First-principles data

At the r2SCAN+rVV10 level, Ca- and W-codoped o-Hf0.5Zr0.5O2 (Pca2₁), Ca at 6.25% and W at 6.25% of the cation sublattice (no applied stress, one SQS realization with cell contents Hf14Zr14Ca2W2O64) (remark: not checked against measurements) shows a calculated band gap (counting any defect levels) of 2.94 eV.
According to r2SCAN+rVV10, the band of the rock of CH3 bonded to C (the 2nd highest in wavenumber of 4 such; 3 modes per cell) at the reacting site after the step N-H* + Hf(NEtMe)4 → N-Hf(NEtMe)3* + HNEtMe on NH2-terminated α-cristobalite SiO2(101) (4.9 NH2/nm²) (cell area 1.6 nm²) (remark: such values missed their lab check in r2SCAN+rVV10; one of several forms of this termination; the product may have lower forms) has a harmonic wavenumber of the band's lowest mode of 1059 cm-1, a harmonic wavenumber of the band's highest mode of 1084 cm-1, a harmonic wavenumber (as seen by a field normal to the surface) of 1061 cm-1 and a harmonic wavenumber (as seen by a field parallel to the surface) of 1074 cm-1.
According to r2SCAN meta-GGA, Ag_Zr in monoclinic ZrO2 in P21/c (defect charge of -1) has a Bader charge of O (one atom 3.2 Å from the defect's centre) of -1.30 e, a Bader charge of Zr (one atom 3.3 Å from the defect's centre) of 2.65 e, a Bader charge of Zr (one atom 3.5 Å from the defect's centre) of 2.65 e, a Bader charge of Zr (mean over 3 atoms 3.6 Å from the defect's centre) of 2.66 e and a Bader charge of Zr (one atom 4.0 Å from the defect's centre) of 2.64 e.
At the r2SCAN meta-GGA level, Co diffusing interstitially in wurtzite AlN in P63mc (path: the lowest for long-range travel within one plane, charge +1) (remark: the supercell may bias an open shell's anisotropy; not checked against measurements) shows a migration barrier at a hydrostatic volume change of -1.5% of 1.709 eV, a migration barrier at a hydrostatic volume change of +1.5% of 1.449 eV, a migration barrier at -2% biaxial strain in the (001) plane of 1.530 eV, a migration barrier at +2% biaxial strain in the (001) plane of 1.555 eV, a migration barrier at -1% strain under uniaxial stress along [100] in the most favourable orientation of 1.549 eV and a migration barrier at +1% strain under uniaxial stress along [100] in the most favourable orientation of 1.567 eV.
According to ωB97M-V without VV10//ωB97X-D3(BJ), gaseous BBr3(SMe2) (name: tribromo(dimethyl sulfide)boron) has a dipole moment of 6.20 D.
At the HSE06 on r2SCAN geometries level, an O atom (bonded to 3 Ga; 2.76 Å from the defect) at an O vacancy holding one H (charge -1; as H on metal; the missing O was bonded to 1 In, 1 Ga and 2 Zn; nearest metals Zn at 1.9 Å, Ga at 1.9 Å, In at 2.3 Å, Zn at 2.4 Å and Ga at 3.5 Å) in amorphous InGaZnO4 of low density (5.53 g/cm³) (remark: such values missed their lab check; a learned potential made the glass; it may ionize in a larger cell; metals trap two of the electrons, and in HSE06 such forms are almost never as stable as charge +1) shows a quadrupole coupling C_Q of ¹⁷O of 5.62 MHz.
According to r2SCAN+rVV10, Ge_Se in rhombohedral InSe (Wyckoff 3a site, 3-fold coordinated by In, mean neighbour distance 2.65 Å) has a distance from the Ge atom to its nearest neighbour, In (charge -1) of 2.60 Å, a displacement of the Ge atom from the lattice site (charge -1) of 0.28 Å, a distance from the Ge atom to its nearest neighbour, In (charge -2) of 2.62 Å and a displacement of the Ge atom from the lattice site (charge -2) of 0.54 Å.
According to harmonic transition-state theory on RPBE//rev-vdW-DF2, the reaction EtCpH* → (EtCp)* + H* on Co/Si-terminated CoSi2(110) (EtCpH: 1-ethylcyclopentadiene) has a log10 of the backward rate constant in s⁻¹ (300 °C, per site at unit coverages) of 3.5 and a log10 of the reaction probability per collision from the gas (300 °C) of -14.6.
According to RPBE//rev-vdW-DF2, SiH2* → SiH* + H* on C49 TiSi2(021) (Si-terminated, a < c < b setting) (remark: not checked against measurements) has a reaction energy (each species adsorbed separately) of -0.53 eV.
At the PBEsol ΔSCF on r2SCAN+rVV10 geometries level, a C atom (bonded to 2 F and C, and to O of the surface) of intact adsorbed hexafluorobutadiene on hydroxylated (-111) face of monoclinic-phase HfO2 bearing 2.3 terminal and 2.3 bridging OH groups per square nanometer (at a coverage of 0.76/nm²) (remark: its lab check passed, but had no case like this; a bond of the surface opens) shows a core-level C 1s binding energy (from the vacuum level of the adsorbate-free surface, calibrated to one measured line) of 295.32 eV.
At the r2SCAN meta-GGA level, a Zn atom (bonded to 4 O; 3.81 Å from the defect) at interstitial H (charge -1; as a hydroxyl; nearest metals Zn at 2.6 Å, In at 2.7 Å, In at 2.8 Å, In at 3.0 Å and Ga at 3.2 Å) in amorphous In-Ga-Zn-O (In:Ga:Zn = 2:2:1) (remark: such values missed their lab check; a learned potential made the glass; metals trap two of the electrons, and in HSE06 such forms are almost never as stable as charge +1; includes a lasting rearrangement of the glass; the sign means little, as η is near 1) shows a quadrupole coupling C_Q of ⁶⁷Zn of 10.1 MHz and a field-gradient asymmetry η of 0.97.
According to r2SCAN+rVV10, the reaction Si2H6(g) → SiH3* + SiH3* (dissociative adsorption; the two halves go to the two atoms of one dimer) at whichever two nearby dimer atoms give the lowest path (bare Si and bare Si) on clean Si(001)-2x1 with its in-plane lattice constant changed by +1.5% (2.44 nm² surface cell) has a zero-point correction to the activation barrier (from the adsorbed state) of -0.05 eV, a zero-point correction to the transition-state energy (relative to the separated reactants) of -0.02 eV, a zero-point correction to the adsorption energy before reaction of 0.03 eV and a zero-point correction to the reaction energy (from the separated reactants to the product) of 0.05 eV.
At the r2SCAN+rVV10 level, one Li atom on an ideal, vacancy-free GaS ML membrane (freestanding) (remark: this method missed its lab check) shows a binding energy (at its deepest site, against the free atom, positive if bound) of 1.19 eV, an energy relative to the free atom (at the transition state for passing through) of -0.03 eV, an energy relative to bulk Li (at its deepest site) of 0.43 eV and an energy relative to bulk Li (at the transition state for passing through) of 1.58 eV.
According to DD-RSH-CAM, Na_i in ZrSiO4 in I41/amd (remark: a lower state may be missing; the carriers may be the host's own; this method missed its lab check on levels) has a zero phonon line (hole capture at charge 0) of 6.54 eV, a relaxation energy (hole capture at charge 0) of 0.94 eV, a mean phonon energy (hole capture at charge 0) of 90 meV, a lower bound on the Huang Rhys factor (hole capture at charge 0) of 10.4, a classical barrier to nonradiative capture (hole capture at charge 0) of 8.35 eV and an emission peak if radiative (hole capture at charge 0) of 5.60 eV.
According to r2SCAN+rVV10, one Ga atom on a perfect, vacancy-free 1T-PtSe2 ML sheet (freestanding) (at the highest point of the minimum-energy path through the sheet) has a distance from the sheet's mid-plane of 0.16 Å, a Bader charge of Ga of 1.07 e, a Hirshfeld moment of Ga of 0.02 μB, a net spin moment of 1 μB, a shortest Ga-Pt distance of 2.31 Å and a shortest Ga-Se distance of 2.44 Å.
According to transition-state theory with Eckart tunneling on ωB97M-V//ωB97X-D3(BJ), the gas-phase addition MoOCl4 + BH3 → MoH(BH2O)Cl4 (remark: not checked against measurements; one step's saddle wasn't found in DFT; may be far slower at low pressure) has a log10 of the reaction probability per collision (100 °C, high-pressure limit) of -5.9, a log10 of the reaction probability per collision (200 °C, high-pressure limit) of -5.4, a log10 of the reaction probability per collision (300 °C, high-pressure limit) of -5.2 and a log10 of the reaction probability per collision (400 °C, high-pressure limit) of -4.9.